formula  symmetry  theory  result
Sc3CuAl3Si2  P-62m  r2SCAN  Si 3p electron count per atom (filled states) 3.2; Si 3p-band center vs. E_F (occupied states) -3.34 eV
CaYb2SbBr3  P4/mmm  r²SCAN+rVV10  Sb 5p electron count per atom (filled states) 4.3; band center ε_5p − E_VBM of occupied Sb states -2.72 eV; Br 4p electron count per atom (filled states) 5.4; band center ε_4p − E_VBM of occupied Br states -5.58 eV
Y2MnSi  Amm2  r2SCAN  Y 4d electron count per atom (filled states) 2.1; Y 4d-band center vs. E_F (occupied states) -1.63 eV; Mn 3d electron count per atom (filled states) 5.5; Mn 3d-band center vs. E_F (occupied states) -3.18 eV; Si 3p electron count per atom (filled states) 3.4; Si 3p-band center vs. E_F (occupied states) -2.19 eV
SrRhAuGa2  P4/nmm  r2SCAN  Rh 4d electron count per atom (filled states) 8.5; Rh 4d-band center vs. E_F (occupied states) -2.25 eV; Au 5d electron count per atom (filled states) 9.6; Au 5d-band center vs. E_F (occupied states) -5.13 eV; Ga 4s electron count per atom (filled states) 1.3; Ga 4s-band center vs. E_F (occupied states) -6.37 eV
ScCoGa4  Cmcm  r2SCAN  Ga 4p electron count per atom (filled states) 2.2; Ga 4p-band center vs. E_F (occupied states) -3.86 eV
ScRuRhSb  F-43m  r2SCAN  Sb 5s electron count per atom (filled states) 1.4; Sb 5s-band center vs. E_F (occupied states) -11.26 eV; Sb 5p electron count per atom (filled states) 3.3; Sb 5p-band center vs. E_F (occupied states) -5.08 eV
TiTe3O8  Ia-3  r2SCAN  O 2p electron count per atom (filled states) 5.0; band center ε_2p − E_VBM of occupied O states -2.48 eV
Cs4V2O3S4  Pnma  r²SCAN+rVV10  S 3p electron count per atom (filled states) 4.9; band center ε_3p − E_VBM of occupied S states -1.22 eV
KHC5O4S2  P2_1/c  r²SCAN+rVV10  O 2p electron count per atom (filled states) 4.6; band center ε_2p − E_VBM of occupied O states -5.09 eV; S 3p electron count per atom (filled states) 3.7; band center ε_3p − E_VBM of occupied S states -4.79 eV
Pt(SeO3)2  Pa-3  r2SCAN  Pt 5d electron count per atom (filled states) 7.4; band center ε_5d − E_VBM of occupied Pt states -3.96 eV; Se 4p electron count per atom (filled states) 2.1; band center ε_4p − E_VBM of occupied Se states -5.61 eV; O 2p electron count per atom (filled states) 4.7; band center ε_2p − E_VBM of occupied O states -3.78 eV
LaPd2SiP  I4mm  r2SCAN  La 5d electron count per atom (filled states) 2.2; La 5d-band center vs. E_F (occupied states) -2.99 eV; La 4f electron count per atom (filled states) 0.2; La 4f-band center vs. E_F (occupied states) -2.34 eV; Pd 4d electron count per atom (filled states) 9.3; Pd 4d-band center vs. E_F (occupied states) -3.58 eV
Rb3LiSc2Cl9  P-3m1  r²SCAN+rVV10  Rb 4p electron count per atom (filled states) 6.0; Rb 4p-band center vs. E_F (occupied states) -12.97 eV; Sc 3d electron count per atom (filled states) 1.5; Sc 3d-band center vs. E_F (occupied states) -4.68 eV; Cl 3p electron count per atom (filled states) 5.6; Cl 3p-band center vs. E_F (occupied states) -5.81 eV